Relaxed structures from a DFT study of adsorbed atomic B on the (0001) surface of Ru (P63/mmc); unreconstructed, on the vicinal (01-19) surface with terraces 10.5 Å wide on average, between A and B steps in turn, one B per 8.1 Å of step

They can include metastable forms, forms that only their symmetry keeps from distorting, and reference structures, such as a clean host or a free molecule. Many lattices were held, and may come from another functional.

A slab (1 B and 138 Ru atoms), relaxed in PBEsol with the first 69 atoms held:
139
Lattice="8.0601 0 0 4.0301 21.3647 0 0 0 24.2" pbc="T T F"
Ru 2.687 12.112 5.488
Ru 5.373 12.112 5.488
Ru 8.06 12.112 5.488
Ru 1.343 1.81 5.565
Ru 4.03 1.81 5.565
Ru 6.717 1.81 5.565
Ru 4.03 14.392 5.949
Ru 6.717 14.392 5.949
Ru 9.403 14.392 5.949
Ru 2.687 4.09 6.026
Ru 5.373 4.09 6.026
Ru 8.06 4.09 6.026
Ru 5.373 16.673 6.41
Ru 8.06 16.673 6.41
Ru 10.747 16.673 6.41
Ru 1.343 6.371 6.487
Ru 4.03 6.371 6.487
Ru 6.717 6.371 6.487
Ru 2.687 8.651 6.949
Ru 5.373 8.651 6.949
Ru 8.06 8.651 6.949
Ru 4.03 18.954 6.872
Ru 6.717 18.954 6.872
Ru 9.403 18.954 6.872
Ru 5.373 21.234 7.333
Ru 8.06 21.234 7.333
Ru 10.747 21.234 7.333
Ru 4.03 10.932 7.41
Ru 6.717 10.932 7.41
Ru 9.403 10.932 7.41
Ru 2.687 2.15 7.794
Ru 5.373 2.15 7.794
Ru 8.06 2.15 7.794
Ru 2.687 13.213 7.871
Ru 5.373 13.213 7.871
Ru 8.06 13.213 7.871
Ru 1.343 4.431 8.255
Ru 4.03 4.431 8.255
Ru 6.717 4.431 8.255
Ru 4.03 15.493 8.332
Ru 6.717 15.493 8.332
Ru 9.403 15.493 8.332
Ru 2.687 6.711 8.717
Ru 5.373 6.711 8.717
Ru 8.06 6.711 8.717
Ru 5.373 17.774 8.793
Ru 8.06 17.774 8.793
Ru 10.747 17.774 8.793
Ru 4.03 8.992 9.178
Ru 6.717 8.992 9.178
Ru 9.403 8.992 9.178
Ru 4.03 20.054 9.255
Ru 6.717 20.054 9.255
Ru 9.403 20.054 9.255
Ru 2.687 11.272 9.639
Ru 5.373 11.272 9.639
Ru 8.06 11.272 9.639
Ru 1.343 0.97 9.716
Ru 4.03 0.97 9.716
Ru 6.717 0.97 9.716
Ru 4.03 13.553 10.1
Ru 6.717 13.553 10.1
Ru 9.403 13.553 10.1
Ru 2.687 3.251 10.177
Ru 5.373 3.251 10.177
Ru 8.06 3.251 10.177
Ru 5.373 15.834 10.562
Ru 8.06 15.834 10.562
Ru 10.747 15.834 10.562
Ru 1.343 5.53 10.632
Ru 4.03 5.53 10.632
Ru 6.717 5.531 10.637
Ru 4.029 18.12 11.009
Ru 6.717 18.122 11.008
Ru 9.404 18.12 11.009
Ru 2.687 7.821 11.107
Ru 5.368 7.824 11.099
Ru 8.066 7.824 11.099
Ru 5.375 20.413 11.494
Ru 8.059 20.413 11.494
Ru 10.747 20.411 11.493
Ru 4.027 10.111 11.569
Ru 6.717 10.113 11.553
Ru 9.407 10.111 11.569
Ru 2.687 1.309 11.966
Ru 5.373 1.309 11.964
Ru 8.06 1.309 11.964
Ru 2.687 12.383 12.04
Ru 5.369 12.386 12.036
Ru 8.064 12.386 12.036
Ru 1.342 3.585 12.428
Ru 4.031 3.585 12.428
Ru 6.717 3.58 12.426
Ru 4.03 14.653 12.514
Ru 6.717 14.66 12.507
Ru 9.403 14.653 12.514
Ru 2.687 5.861 12.851
Ru 5.372 5.861 12.872
Ru 8.062 5.861 12.872
Ru 5.373 16.93 12.941
Ru 8.061 16.93 12.941
Ru 10.747 16.93 12.944
Ru 4.026 8.136 13.337
Ru 6.717 8.136 13.311
Ru 9.408 8.136 13.337
Ru 4.031 19.213 13.396
Ru 6.717 19.211 13.398
Ru 9.402 19.213 13.396
Ru 2.687 10.468 13.821
Ru 5.383 10.49 13.793
Ru 8.051 10.49 13.793
Ru 1.343 0.16 13.879
Ru 4.031 0.16 13.879
Ru 6.717 0.162 13.883
Ru 4.033 12.738 14.205
Ru 9.401 12.738 14.205
Ru 6.717 12.754 14.201
Ru 2.687 2.423 14.27
Ru 5.375 2.413 14.271
Ru 8.059 2.413 14.271
Ru 5.374 14.998 14.648
Ru 8.06 14.998 14.648
Ru 1.335 4.692 14.725
Ru 4.038 4.692 14.725
Ru 6.717 4.685 14.719
Ru 10.747 15.005 14.652
Ru 4.029 17.31 15.098
Ru 6.717 17.306 15.096
Ru 9.404 17.31 15.098
Ru 2.687 6.916 15.229
Ru 5.39 6.987 15.161
Ru 8.044 6.987 15.161
Ru 5.374 19.464 15.5
Ru 8.06 19.464 15.5
Ru 10.747 19.465 15.498
Ru 4.122 9.191 15.629
Ru 6.717 9.162 15.564
Ru 9.311 9.191 15.629
B 2.687 8.34 16.733

A slab (1 B and 138 Ru atoms), relaxed in PBEsol with the first 69 atoms held:
139
Lattice="8.0601 0 0 4.0301 21.3647 0 0 0 24.2" pbc="T T F"
Ru 2.687 12.112 5.488
Ru 5.373 12.112 5.488
Ru 8.06 12.112 5.488
Ru 1.343 1.81 5.565
Ru 4.03 1.81 5.565
Ru 6.717 1.81 5.565
Ru 4.03 14.392 5.949
Ru 6.717 14.392 5.949
Ru 9.403 14.392 5.949
Ru 2.687 4.09 6.026
Ru 5.373 4.09 6.026
Ru 8.06 4.09 6.026
Ru 5.373 16.673 6.41
Ru 8.06 16.673 6.41
Ru 10.747 16.673 6.41
Ru 1.343 6.371 6.487
Ru 4.03 6.371 6.487
Ru 6.717 6.371 6.487
Ru 2.687 8.651 6.949
Ru 5.373 8.651 6.949
Ru 8.06 8.651 6.949
Ru 4.03 18.954 6.872
Ru 6.717 18.954 6.872
Ru 9.403 18.954 6.872
Ru 5.373 21.234 7.333
Ru 8.06 21.234 7.333
Ru 10.747 21.234 7.333
Ru 4.03 10.932 7.41
Ru 6.717 10.932 7.41
Ru 9.403 10.932 7.41
Ru 2.687 2.15 7.794
Ru 5.373 2.15 7.794
Ru 8.06 2.15 7.794
Ru 2.687 13.213 7.871
Ru 5.373 13.213 7.871
Ru 8.06 13.213 7.871
Ru 1.343 4.431 8.255
Ru 4.03 4.431 8.255
Ru 6.717 4.431 8.255
Ru 4.03 15.493 8.332
Ru 6.717 15.493 8.332
Ru 9.403 15.493 8.332
Ru 2.687 6.711 8.717
Ru 5.373 6.711 8.717
Ru 8.06 6.711 8.717
Ru 5.373 17.774 8.793
Ru 8.06 17.774 8.793
Ru 10.747 17.774 8.793
Ru 4.03 8.992 9.178
Ru 6.717 8.992 9.178
Ru 9.403 8.992 9.178
Ru 4.03 20.054 9.255
Ru 6.717 20.054 9.255
Ru 9.403 20.054 9.255
Ru 2.687 11.272 9.639
Ru 5.373 11.272 9.639
Ru 8.06 11.272 9.639
Ru 1.343 0.97 9.716
Ru 4.03 0.97 9.716
Ru 6.717 0.97 9.716
Ru 4.03 13.553 10.1
Ru 6.717 13.553 10.1
Ru 9.403 13.553 10.1
Ru 2.687 3.251 10.177
Ru 5.373 3.251 10.177
Ru 8.06 3.251 10.177
Ru 5.373 15.834 10.562
Ru 8.06 15.834 10.562
Ru 10.747 15.834 10.562
Ru 1.343 5.531 10.637
Ru 4.03 5.532 10.636
Ru 6.717 5.532 10.636
Ru 4.024 18.118 10.991
Ru 6.722 18.118 10.991
Ru 9.403 18.123 11.014
Ru 2.686 7.82 11.093
Ru 5.373 7.821 11.092
Ru 8.061 7.82 11.093
Ru 5.373 20.413 11.5
Ru 8.061 20.409 11.506
Ru 10.746 20.409 11.506
Ru 4.029 10.112 11.557
Ru 6.717 10.112 11.557
Ru 9.403 10.114 11.558
Ru 5.373 1.316 11.944
Ru 2.689 1.309 11.967
Ru 8.058 1.309 11.967
Ru 2.686 12.378 12.036
Ru 5.373 12.375 12.037
Ru 8.061 12.378 12.036
Ru 1.343 3.588 12.425
Ru 4.029 3.586 12.424
Ru 6.718 3.586 12.424
Ru 4.03 14.648 12.507
Ru 6.717 14.648 12.507
Ru 9.403 14.656 12.507
Ru 2.686 5.863 12.876
Ru 5.373 5.865 12.876
Ru 8.061 5.863 12.876
Ru 5.373 16.925 12.945
Ru 8.057 16.929 12.946
Ru 10.75 16.929 12.946
Ru 4.031 8.137 13.32
Ru 6.716 8.137 13.32
Ru 9.403 8.138 13.323
Ru 4.045 19.199 13.369
Ru 6.702 19.199 13.369
Ru 9.403 19.21 13.429
Ru 2.684 10.465 13.824
Ru 5.373 10.462 13.823
Ru 8.062 10.465 13.824
Ru 1.343 0.149 13.882
Ru 4.031 0.193 13.894
Ru 6.715 0.193 13.894
Ru 4.034 12.715 14.199
Ru 6.713 12.715 14.199
Ru 9.403 12.734 14.201
Ru 2.689 2.43 14.27
Ru 5.373 2.424 14.274
Ru 8.058 2.43 14.27
Ru 5.373 15.003 14.643
Ru 1.343 4.697 14.728
Ru 4.029 4.695 14.724
Ru 6.718 4.695 14.724
Ru 8.055 14.998 14.651
Ru 10.751 14.998 14.651
Ru 9.403 17.189 15.126
Ru 4.055 17.268 15.086
Ru 6.692 17.268 15.086
Ru 2.687 7.008 15.162
Ru 5.373 7.009 15.162
Ru 8.06 7.008 15.162
Ru 5.373 19.4 15.504
Ru 7.943 19.638 15.528
Ru 10.864 19.638 15.528
Ru 4.03 9.167 15.582
Ru 6.717 9.167 15.582
Ru 9.403 9.168 15.585
B 9.403 18.649 16.49

A slab (1 B and 138 Ru atoms), relaxed in PBEsol with the first 69 atoms held:
139
Lattice="8.0601 0 0 4.0301 21.3647 0 0 0 24.2" pbc="T T F"
Ru 2.687 12.112 5.488
Ru 5.373 12.112 5.488
Ru 8.06 12.112 5.488
Ru 1.343 1.81 5.565
Ru 4.03 1.81 5.565
Ru 6.717 1.81 5.565
Ru 4.03 14.392 5.949
Ru 6.717 14.392 5.949
Ru 9.403 14.392 5.949
Ru 2.687 4.09 6.026
Ru 5.373 4.09 6.026
Ru 8.06 4.09 6.026
Ru 5.373 16.673 6.41
Ru 8.06 16.673 6.41
Ru 10.747 16.673 6.41
Ru 1.343 6.371 6.487
Ru 4.03 6.371 6.487
Ru 6.717 6.371 6.487
Ru 2.687 8.651 6.949
Ru 5.373 8.651 6.949
Ru 8.06 8.651 6.949
Ru 4.03 18.954 6.872
Ru 6.717 18.954 6.872
Ru 9.403 18.954 6.872
Ru 5.373 21.234 7.333
Ru 8.06 21.234 7.333
Ru 10.747 21.234 7.333
Ru 4.03 10.932 7.41
Ru 6.717 10.932 7.41
Ru 9.403 10.932 7.41
Ru 2.687 2.15 7.794
Ru 5.373 2.15 7.794
Ru 8.06 2.15 7.794
Ru 2.687 13.213 7.871
Ru 5.373 13.213 7.871
Ru 8.06 13.213 7.871
Ru 1.343 4.431 8.255
Ru 4.03 4.431 8.255
Ru 6.717 4.431 8.255
Ru 4.03 15.493 8.332
Ru 6.717 15.493 8.332
Ru 9.403 15.493 8.332
Ru 2.687 6.711 8.717
Ru 5.373 6.711 8.717
Ru 8.06 6.711 8.717
Ru 5.373 17.774 8.793
Ru 8.06 17.774 8.793
Ru 10.747 17.774 8.793
Ru 4.03 8.992 9.178
Ru 6.717 8.992 9.178
Ru 9.403 8.992 9.178
Ru 4.03 20.054 9.255
Ru 6.717 20.054 9.255
Ru 9.403 20.054 9.255
Ru 2.687 11.272 9.639
Ru 5.373 11.272 9.639
Ru 8.06 11.272 9.639
Ru 1.343 0.97 9.716
Ru 4.03 0.97 9.716
Ru 6.717 0.97 9.716
Ru 4.03 13.553 10.1
Ru 6.717 13.553 10.1
Ru 9.403 13.553 10.1
Ru 2.687 3.251 10.177
Ru 5.373 3.251 10.177
Ru 8.06 3.251 10.177
Ru 5.373 15.834 10.562
Ru 8.06 15.834 10.562
Ru 10.747 15.834 10.562
Ru 1.344 5.531 10.638
Ru 4.03 5.531 10.638
Ru 6.717 5.533 10.637
Ru 4.031 18.122 11.014
Ru 6.717 18.126 11.019
Ru 9.403 18.122 11.014
Ru 2.687 7.82 11.094
Ru 5.373 7.824 11.093
Ru 8.061 7.824 11.093
Ru 5.375 20.41 11.489
Ru 8.059 20.41 11.489
Ru 10.747 20.414 11.485
Ru 4.03 10.115 11.557
Ru 6.717 10.115 11.558
Ru 9.404 10.115 11.557
Ru 5.382 1.332 11.944
Ru 8.051 1.332 11.944
Ru 2.687 1.322 11.971
Ru 2.687 12.381 12.036
Ru 5.372 12.38 12.034
Ru 8.062 12.38 12.034
Ru 1.345 3.587 12.433
Ru 4.028 3.587 12.433
Ru 6.717 3.595 12.432
Ru 4.03 14.653 12.508
Ru 6.717 14.654 12.507
Ru 9.404 14.653 12.508
Ru 2.687 5.869 12.878
Ru 5.374 5.872 12.877
Ru 8.06 5.872 12.877
Ru 5.375 16.926 12.948
Ru 8.058 16.926 12.948
Ru 10.747 16.921 12.935
Ru 4.031 8.143 13.323
Ru 6.717 8.142 13.32
Ru 9.403 8.143 13.323
Ru 4.033 19.216 13.406
Ru 6.717 19.21 13.416
Ru 9.401 19.216 13.406
Ru 2.687 10.469 13.823
Ru 5.371 10.468 13.82
Ru 8.063 10.468 13.82
Ru 1.296 0.165 13.897
Ru 4.078 0.165 13.897
Ru 6.717 0.154 13.854
Ru 4.035 12.732 14.203
Ru 6.717 12.739 14.2
Ru 9.398 12.732 14.203
Ru 2.687 2.445 14.296
Ru 5.381 2.449 14.27
Ru 8.053 2.449 14.27
Ru 5.378 14.986 14.648
Ru 8.056 14.986 14.648
Ru 10.747 15.003 14.649
Ru 1.342 4.696 14.726
Ru 4.031 4.696 14.726
Ru 6.717 4.7 14.73
Ru 4.012 17.269 15.091
Ru 6.717 17.3 15.111
Ru 9.421 17.269 15.091
Ru 2.687 7.017 15.163
Ru 5.372 7.021 15.166
Ru 8.061 7.021 15.166
B 6.717 21.059 15.365
Ru 10.747 19.446 15.504
Ru 4.031 9.175 15.585
Ru 6.717 9.177 15.58
Ru 9.402 9.175 15.585
Ru 5.354 19.443 15.561
Ru 8.08 19.443 15.561

A slab (1 B and 138 Ru atoms), relaxed in PBEsol with the first 69 atoms held:
139
Lattice="8.0601 0 0 4.0301 21.3647 0 0 0 24.2" pbc="T T F"
Ru 2.687 12.112 5.488
Ru 5.373 12.112 5.488
Ru 8.06 12.112 5.488
Ru 1.343 1.81 5.565
Ru 4.03 1.81 5.565
Ru 6.717 1.81 5.565
Ru 4.03 14.392 5.949
Ru 6.717 14.392 5.949
Ru 9.403 14.392 5.949
Ru 2.687 4.09 6.026
Ru 5.373 4.09 6.026
Ru 8.06 4.09 6.026
Ru 5.373 16.673 6.41
Ru 8.06 16.673 6.41
Ru 10.747 16.673 6.41
Ru 1.343 6.371 6.487
Ru 4.03 6.371 6.487
Ru 6.717 6.371 6.487
Ru 2.687 8.651 6.949
Ru 5.373 8.651 6.949
Ru 8.06 8.651 6.949
Ru 4.03 18.954 6.872
Ru 6.717 18.954 6.872
Ru 9.403 18.954 6.872
Ru 5.373 21.234 7.333
Ru 8.06 21.234 7.333
Ru 10.747 21.234 7.333
Ru 4.03 10.932 7.41
Ru 6.717 10.932 7.41
Ru 9.403 10.932 7.41
Ru 2.687 2.15 7.794
Ru 5.373 2.15 7.794
Ru 8.06 2.15 7.794
Ru 2.687 13.213 7.871
Ru 5.373 13.213 7.871
Ru 8.06 13.213 7.871
Ru 1.343 4.431 8.255
Ru 4.03 4.431 8.255
Ru 6.717 4.431 8.255
Ru 4.03 15.493 8.332
Ru 6.717 15.493 8.332
Ru 9.403 15.493 8.332
Ru 2.687 6.711 8.717
Ru 5.373 6.711 8.717
Ru 8.06 6.711 8.717
Ru 5.373 17.774 8.793
Ru 8.06 17.774 8.793
Ru 10.747 17.774 8.793
Ru 4.03 8.992 9.178
Ru 6.717 8.992 9.178
Ru 9.403 8.992 9.178
Ru 4.03 20.054 9.255
Ru 6.717 20.054 9.255
Ru 9.403 20.054 9.255
Ru 2.687 11.272 9.639
Ru 5.373 11.272 9.639
Ru 8.06 11.272 9.639
Ru 1.343 0.97 9.716
Ru 4.03 0.97 9.716
Ru 6.717 0.97 9.716
Ru 4.03 13.553 10.1
Ru 6.717 13.553 10.1
Ru 9.403 13.553 10.1
Ru 2.687 3.251 10.177
Ru 5.373 3.251 10.177
Ru 8.06 3.251 10.177
Ru 5.373 15.834 10.562
Ru 8.06 15.834 10.562
Ru 10.747 15.834 10.562
Ru 1.344 5.532 10.643
Ru 4.03 5.532 10.643
Ru 6.717 5.528 10.638
Ru 4.03 18.118 11.013
Ru 6.717 18.118 11.011
Ru 9.403 18.118 11.013
Ru 2.687 7.818 11.089
Ru 5.373 7.813 11.09
Ru 8.061 7.813 11.09
Ru 4.064 10.101 11.52
Ru 6.717 10.108 11.547
Ru 9.37 10.101 11.52
Ru 5.375 20.415 11.496
Ru 8.059 20.415 11.496
Ru 10.747 20.413 11.497
Ru 2.687 1.312 11.969
Ru 5.373 1.315 11.971
Ru 8.061 1.315 11.971
Ru 2.687 12.398 12.037
Ru 5.372 12.377 12.051
Ru 8.061 12.377 12.051
Ru 1.345 3.59 12.432
Ru 4.029 3.59 12.432
Ru 6.717 3.595 12.436
Ru 4.023 14.637 12.527
Ru 6.717 14.644 12.516
Ru 9.41 14.637 12.527
Ru 2.687 5.882 12.895
Ru 5.376 5.864 12.887
Ru 8.057 5.864 12.887
Ru 5.376 16.919 12.948
Ru 8.057 16.919 12.948
Ru 10.747 16.916 12.953
Ru 6.717 8.136 13.323
Ru 4.042 8.151 13.324
Ru 9.391 8.151 13.324
Ru 4.03 19.208 13.398
Ru 6.717 19.206 13.4
Ru 9.403 19.208 13.398
Ru 2.687 10.381 13.639
Ru 5.396 10.456 13.779
Ru 8.037 10.456 13.779
Ru 1.343 0.162 13.883
Ru 4.031 0.162 13.883
Ru 6.717 0.157 13.883
Ru 6.717 12.746 14.218
Ru 2.687 2.434 14.275
Ru 5.37 2.432 14.276
Ru 8.063 2.432 14.276
Ru 4.054 12.685 14.305
Ru 9.38 12.685 14.305
Ru 1.347 4.706 14.733
Ru 4.027 4.706 14.733
Ru 6.717 4.702 14.738
Ru 5.372 14.976 14.656
Ru 8.062 14.976 14.656
Ru 10.747 15.016 14.669
Ru 4.027 17.299 15.099
Ru 6.717 17.306 15.1
Ru 9.407 17.299 15.099
Ru 5.366 7.032 15.174
Ru 8.068 7.032 15.174
Ru 2.687 7.074 15.182
B 2.687 11.363 15.395
Ru 5.373 19.46 15.5
Ru 8.06 19.46 15.5
Ru 10.747 19.46 15.5
Ru 6.717 9.194 15.569
Ru 4.012 9.299 15.572
Ru 9.421 9.299 15.572

A slab (1 B and 138 Ru atoms), relaxed in PBEsol with the first 69 atoms held:
139
Lattice="8.0601 0 0 4.0301 21.3647 0 0 0 24.2" pbc="T T F"
Ru 2.687 12.112 5.488
Ru 5.373 12.112 5.488
Ru 8.06 12.112 5.488
Ru 1.343 1.81 5.565
Ru 4.03 1.81 5.565
Ru 6.717 1.81 5.565
Ru 4.03 14.392 5.949
Ru 6.717 14.392 5.949
Ru 9.403 14.392 5.949
Ru 2.687 4.09 6.026
Ru 5.373 4.09 6.026
Ru 8.06 4.09 6.026
Ru 5.373 16.673 6.41
Ru 8.06 16.673 6.41
Ru 10.747 16.673 6.41
Ru 1.343 6.371 6.487
Ru 4.03 6.371 6.487
Ru 6.717 6.371 6.487
Ru 2.687 8.651 6.949
Ru 5.373 8.651 6.949
Ru 8.06 8.651 6.949
Ru 4.03 18.954 6.872
Ru 6.717 18.954 6.872
Ru 9.403 18.954 6.872
Ru 5.373 21.234 7.333
Ru 8.06 21.234 7.333
Ru 10.747 21.234 7.333
Ru 4.03 10.932 7.41
Ru 6.717 10.932 7.41
Ru 9.403 10.932 7.41
Ru 2.687 2.15 7.794
Ru 5.373 2.15 7.794
Ru 8.06 2.15 7.794
Ru 2.687 13.213 7.871
Ru 5.373 13.213 7.871
Ru 8.06 13.213 7.871
Ru 1.343 4.431 8.255
Ru 4.03 4.431 8.255
Ru 6.717 4.431 8.255
Ru 4.03 15.493 8.332
Ru 6.717 15.493 8.332
Ru 9.403 15.493 8.332
Ru 2.687 6.711 8.717
Ru 5.373 6.711 8.717
Ru 8.06 6.711 8.717
Ru 5.373 17.774 8.793
Ru 8.06 17.774 8.793
Ru 10.747 17.774 8.793
Ru 4.03 8.992 9.178
Ru 6.717 8.992 9.178
Ru 9.403 8.992 9.178
Ru 4.03 20.054 9.255
Ru 6.717 20.054 9.255
Ru 9.403 20.054 9.255
Ru 2.687 11.272 9.639
Ru 5.373 11.272 9.639
Ru 8.06 11.272 9.639
Ru 1.343 0.97 9.716
Ru 4.03 0.97 9.716
Ru 6.717 0.97 9.716
Ru 4.03 13.553 10.1
Ru 6.717 13.553 10.1
Ru 9.403 13.553 10.1
Ru 2.687 3.251 10.177
Ru 5.373 3.251 10.177
Ru 8.06 3.251 10.177
Ru 5.373 15.834 10.562
Ru 8.06 15.834 10.562
Ru 10.747 15.834 10.562
Ru 1.344 5.528 10.643
Ru 4.029 5.528 10.643
Ru 6.717 5.529 10.642
Ru 4.029 18.117 11.009
Ru 6.717 18.119 11.009
Ru 9.404 18.117 11.009
Ru 2.687 7.82 11.1
Ru 5.373 7.824 11.083
Ru 8.061 7.824 11.083
Ru 5.375 20.41 11.494
Ru 8.059 20.41 11.494
Ru 10.747 20.409 11.496
Ru 4.028 10.112 11.555
Ru 6.717 10.115 11.552
Ru 9.406 10.112 11.555
Ru 2.687 1.304 11.969
Ru 5.377 1.305 11.967
Ru 8.056 1.305 11.967
Ru 2.687 12.38 12.035
Ru 5.372 12.381 12.031
Ru 8.061 12.381 12.031
Ru 1.348 3.576 12.427
Ru 4.025 3.576 12.427
Ru 6.717 3.586 12.423
Ru 4.03 14.651 12.513
Ru 6.717 14.652 12.511
Ru 9.403 14.651 12.513
Ru 2.687 5.862 12.877
Ru 5.374 5.873 12.876
Ru 8.06 5.873 12.876
Ru 5.373 16.921 12.942
Ru 8.061 16.921 12.942
Ru 10.747 16.921 12.943
Ru 4.042 8.141 13.323
Ru 6.717 8.146 13.323
Ru 9.392 8.141 13.323
Ru 4.029 19.202 13.394
Ru 6.717 19.207 13.396
Ru 9.404 19.202 13.394
Ru 2.687 10.466 13.817
Ru 5.375 10.47 13.809
Ru 8.058 10.47 13.809
Ru 6.717 0.134 13.878
Ru 1.342 0.154 13.886
Ru 4.031 0.154 13.886
Ru 4.031 12.735 14.203
Ru 6.717 12.734 14.201
Ru 9.403 12.735 14.203
Ru 2.687 2.372 14.263
Ru 5.377 2.413 14.271
Ru 8.056 2.413 14.271
Ru 5.375 14.99 14.648
Ru 8.059 14.99 14.648
Ru 6.717 4.697 14.732
Ru 10.747 14.989 14.65
Ru 1.258 4.639 14.765
Ru 4.115 4.639 14.765
Ru 4.032 17.297 15.097
Ru 6.717 17.302 15.097
Ru 9.402 17.297 15.097
Ru 5.402 7.03 15.168
Ru 8.031 7.03 15.168
Ru 2.687 7.104 15.231
Ru 5.373 19.457 15.497
Ru 8.061 19.457 15.497
Ru 10.747 19.451 15.498
Ru 4.045 9.196 15.584
Ru 6.717 9.195 15.58
Ru 9.388 9.196 15.584
B 2.687 5.249 16.035
